Simulation summary

crystal	space group	theory	incompressibility [GPa]
Sc2AlGaO6	R3	MACE-MPA-0 (machine-learned potential)	183